First-principles data

formula  symmetry  system  theory  result
ordered In0.25Al0.75Sb  P3m1  (11-20) in-plane biaxial strain of +3%  DFT-PBEsol  lowest optical phonon frequency at Γ (imaginary shown as negative) 32.64 cm-1
HfW2N  Cmmm  -  DFT-PBEsol  lowest optical phonon frequency at Γ (imaginary shown as negative) 90.59 cm-1
Au2CuSn  R3m  -1.5% biaxial strain in the (10-10) plane, other dimensions held  SevenNet-0 (machine-learned potential)  lowest optical phonon frequency at Γ (imaginary shown as negative) 66.94 cm-1
L12 TiPt3  -  ε_[111] = -2%, uniaxial  EAM (force field)  lowest optical phonon frequency at Γ (imaginary shown as negative) 90.57 cm-1
Zr2Ti2PbP  I4mm  -  DFT-r2SCAN  lowest optical phonon frequency at Γ (imaginary shown as negative) 99.39 cm-1
CsIrO2  R-3m  -  DFT-r2SCAN  lowest optical phonon frequency at Γ (imaginary shown as negative) 71.02 cm-1; mean clamped-ion dielectric constant 6.540; mean long-wavelength refractive index 2.557; linear birefringence (e-ray index minus o-ray index) -0.461
MnCoNi4  Pmm2  at 5 GPa  MEAM (force field)  lowest optical phonon frequency at Γ (imaginary shown as negative) 111.0 cm-1
CuBS2  I-42d  -  r²SCAN+D3(BJ)  lowest optical phonon frequency at Γ (imaginary shown as negative) 104.8 cm-1; mean clamped-ion dielectric constant 7.816; mean long-wavelength refractive index 2.796